Calculated properties

Compound & Symmetry & Case & Method & Remark & Result \\
\hline
In$_{2}$K$_{3}$Br$_{5}$ & I4/mmm & applied [110]–[001] shear of +3.38% & PET-OMat-S (machine-learned potential) & without LO-TO splitting & top zone-centre optical mode 127 1/cm \\
MnP-type nickel monogermanide & - & +1.6% (010) biaxial strain, out-of-plane dimension fixed & DFT-HSE06 & without LO-TO splitting & top zone-centre optical mode 262 1/cm \\
Li2ThGeSeS3 & Pm & - & DFT-PBEsol & - & hole effective mass m$_{h}$* harmonically averaged over directions 0.356 m_0; highest Gamma-point phonon wavenumber of the calculated cell 302.0 1/cm \\
ScTiRe4 & F-43m & - & LDA+SOC & - & density of electronic states g(E) within roughly 0.2 eV on either side of the Fermi level 0.873 states/eV per atom \\
TaCu$_{3}$S$_{2}$Te$_{2}$ & Cmm2 & - & PET-OMat-S (machine-learned potential) & - & compression modulus 34 GPa \\
Pb$_{3}$HgSe$_{4}$ & P-43m & - & GAM & doubtful: the cell and its end members may not have kept one structure & HgSe–PbSe mixing energy (F-43m endmembers as reference) 25.99 meV per atom \\
Y$_{5}$LaCl$_{6}$ & Cm & - & rVV10 & - & formation energy from the elements -1.62 eV per atom \\
CrB-type yttrium monosilicide & - & +1.5% isotropic strain within the (100) plane & DFT-PBEsol & - & density of electronic states g(E) within roughly 0.2 eV on either side of the Fermi level 0.566 states/eV per atom; average Fermi velocity 4.156 10⁵ m/s; strain energy 5.599 meV per atom; half-trace of the in-plane stress tensor (compression negative) 2.703 GPa \\
Mn2CoZn & P4mm & - & HSEsol & - & V/N 14.3 Å³ per atom \\
NbTeSe4 & C2/c & - & r2SCAN+rVV10 & doubtful: it includes the strain energy of another functional's geometry & TeSe$_{2}$–NbSe$_{2}$ mixing energy (C2/m endmembers as reference) 62.74 meV per atom \\
CaMg$_{3}$ & P6$_{3}$/mmc & - & SCAN+rVV10 & - & density of electronic states g(E) within roughly 0.2 eV on either side of the Fermi level 0.572 states/eV per atom \\
In$_{5}$Al$_{2}$As$_{4}$Bi$_{3}$ & R3m & - & DFT-r2SCAN & - & V/N 30.8 Å³ per atom \\
SrAlPdGe2 & I-4m2 & - & PBEsol+DMFT & - & long-time d-shell moment in the paramagnet (maximum over sites) 0.007 μB; largest equal-time local magnetic moment of any d shell 0.682 μB; QP mass enhancement 1.006 \\
Zr$_{3}$Si$_{5}$ & P-62m & - & LAK & - & formation energy from the elements -0.49 eV per atom \\
ordered Mg$_{0.5}$Zn$_{0.5}$Se$_{0.75}$Te$_{0.25}$ & Pm & - & DFT-PBEsol & - & compression modulus 51 GPa \\
NiNbGe & P6$_{3}$mc & - & DFT-HSE06 & - & density of electronic states g(E) within roughly 0.2 eV on either side of the Fermi level 0.204 states/eV per atom \\